With r2SCAN-L, we obtain for LaAu2Zn2 (space group I4/mmm) a volume of 21.1 Å³/atom.
With vdW-DF2, we obtain for ZrS2 (space group R-3m) (biaxially strained by -1.5% in the (0001) plane) a volume of 24.7 Å³/atom.
Calculations on Pb7MgSSe7 (space group P3m1) with PET-MAD-S 1.6 (machine-learned potential) yield a volume of 34.4 Å³/atom.
Calculations on Fe2CdSiP (space group I4mm) with SevenNet-l3i5 (machine-learned potential) yield a volume of 13.6 Å³/atom.
With LDA, we obtain for ordered InSb0.25As0.75 (space group Pm-3m) a volume of 23.4 Å³/atom.
With OFR2, we obtain for Pd2La2GeAs (space group P-6m2) (at p = 2 GPa) a volume of 21.8 Å³/atom.
Calculations on AlB3Sb3As (space group Pm) with r²SCAN yield a volume of 19.5 Å³/atom.
With vdW-DF3-opt1, we obtain for Zn3PbSe2Te2 (space group Amm2) a volume of 27.7 Å³/atom.
With PBEsol, we obtain for Mo3Nb2Ti (space group Cmmm) a volume of 16.0 Å³/atom.
With SOGGA, we obtain for ordered W0.5Mo0.5O2 (space group Imm2) a volume of 16.8 Å³/atom.
Calculations on GaIn3P2Sb2 (space group R3m) (biaxially strained by +2.4% in the (0001) plane) with PBEsol yield a volume of 29.3 Å³/atom.
With rev-vdW-DF2, we obtain for PbSnSeTe (space group Amm2) (-1% biaxial strain in the (010) plane) a volume of 29.9 Å³/atom.